Simulation summary

| Compound | Symmetry | Method | Remark | Result |
|---|---|---|---|---|
| cubic CeO2(110)/cubic PrN(100) interface | - | r²SCAN+rVV10 | - | work of separation 1.73 J m-2; shortest interatomic distance across the interface 2.44 angstrom; interfacial dipole 0.165 eV |
| rhodium in aluminum at 700 K | - | r2SCAN | - | free energy of grain boundary segregation -0.490 eV; strongest segregation energy -0.704 eV; ΔV per solute atom -6.88 Å³ |
| Pm-3m PbTiO3(100) on Fd-3m MgAl2O4(100) | - | r²SCAN+rVV10 | - | shortest interatomic distance across the interface 1.84 angstrom |
| Pm-3m K3AuO(110) on Pm-3m BaSnO3(110) | - | r²SCAN+rVV10 with HSE06 band edges | - | ΔE_v (film relative to the substrate) 2.33 eV; ΔE_c (film relative to the substrate) 1.15 eV |
| Fm-3m Co2MnGe(110) on F-43m GaAs(110) | - | r²SCAN+rVV10 with HSE06 band edges | this method failed a lab check: a barrier's change between two metals on one substrate | n-type Schottky barrier 0.264 eV; p-type Schottky barrier 1.04 eV |
| Ti2NbO6 (titanium niobium oxide) | No. 162 | r2SCAN | - | largest local moment 0.25 μB; magnetization 0.12 T; unsigned degree of spin polarisation at E_F 91 %; magnetic energy difference ΔE = E_other − E_FM (lowest-energy other order) 10 meV per magnetic atom |
| WSi2N4 on Mo0.5W0.5Se2 | - | r²SCAN+rVV10 | - | adhesion energy 19.2 meV Å⁻²; interlayer distance 3.38 angstrom; interfacial dipole -0.146 eV |
| tetragonal ZnSnAs2(101)/hexagonal MoSe2(0001) heterointerface | - | r²SCAN+rVV10 with HSE06 band edges | - | ΔE_v (film relative to the substrate) 0.343 eV; ΔE_c (film relative to the substrate) -0.415 eV |
| CF/InSe bilayer | - | r²SCAN+rVV10 with HSE06 band edges | this method failed a lab check: barrier for holes | ΔE_v (bottom layer relative to the top layer) 2.51 eV |
| fcc Au(111)/monoclinic CaGa4O7(110) interface | - | r²SCAN+rVV10 | this method failed a lab check: work of separation | work of separation 1.09 J m-2 |
| film of orthorhombic PtSi(101) on tetragonal AlGaAs2(112) [zincblende (110)] | - | r²SCAN+rVV10 with HSE06 band edges | this method failed a lab check: a barrier's change between two metals on one substrate | n-type Schottky barrier 1.13 eV; p-type Schottky barrier 0.621 eV |
| Ru(0001) coating on Sn-terminated orthorhombic perovskite-type CaSnO3(010) | - | r²SCAN+rVV10 | this method failed a lab check: a work of adhesion's change between two substrates | work of separation 2.37 J m-2; work of adhesion (capped at twice the metal surface energy) 2.37 J m-2; contact angle 106 degrees |
| Y0.5La0.5AlO3/SrTiO3 heterojunction, strained to LaAlO3 (001) | - | a dielectric-dependent hybrid + spin-orbit coupling | this method failed a lab check: barrier for electrons | ΔE_c (second layer relative to the first layer) -2.62 eV |
| I4/mcm Hf2Si(001) on Fm-3m GeTe(100) | - | r²SCAN+rVV10 | this method failed a lab check: work of separation | work of separation 2.79 J m-2 |
| trigonal CdAs2O6(10-11)/tetragonal CuInSe2(110) heterointerface | - | r²SCAN+rVV10 with HSE06 band edges | - | ΔE_v (film relative to the substrate) -2.99 eV; ΔE_c (film relative to the substrate) 0.490 eV |
| F-43m GaP(100) on P21/c La2Si2O7(011), fit 2 | - | r²SCAN+rVV10 with HSE06 band edges | - | ΔE_v (film relative to the substrate) 3.49 eV; ΔE_c (film relative to the substrate) -1.25 eV |
| fcc Au(111)/orthorhombic YAlO3(110) interface, coincidence cell 3 | - | r²SCAN+rVV10 | this method failed a lab check: work of separation | work of separation 0.781 J m-2 |
| bcc V(100)/fcc Rh(100) interface | - | r²SCAN+rVV10 | - | work of separation 5.98 J m-2; shortest interatomic distance across the interface 2.31 angstrom; contact potential difference -1.36 eV |
| Im-3m Nb(100) on I-42m Ag2ZnSnS4(001) | - | r²SCAN+rVV10 | - | shortest interatomic distance across the interface 2.48 angstrom; interfacial dipole -1.19 eV |
| film of cubic TaN(100) on kesterite Cu2ZnGeTe4(001) | - | r²SCAN+rVV10 with HSE06 band edges | this method failed a lab check: a barrier's change between two metals on one substrate | n-type Schottky barrier 0.0177 eV; p-type Schottky barrier 0.372 eV |
| tetragonal ZrO2(101)/zircon-type NbBO4(100) interface | - | r²SCAN+rVV10 | - | work of separation 1.59 J m-2; shortest interatomic distance across the interface 1.87 angstrom; interfacial dipole -1.02 eV |
| fcc Au(110)/hexagonal MnTe(0001) interface | - | r²SCAN+rVV10 | - | shortest interatomic distance across the interface 2.67 angstrom; interfacial dipole -0.254 eV |
| chalcopyrite ZnSiAs2 | I-42d | r2SCAN | - | r²SCAN adhesion energy per unit area on silver (001) 0.89 J m-2; specific interfacial energy in contact with silver (001) using the r2SCAN functional 0.87 J m-2; wetting ratio W_ad/2γ with Ag(001) (r²SCAN) 0.45 |
| cubic CaS(100)/trigonal Rb2PtC2(10-10) heterointerface | - | r²SCAN+rVV10 with HSE06 band edges | - | ΔE_v (film relative to the substrate) -2.84 eV; ΔE_c (film relative to the substrate) -0.930 eV |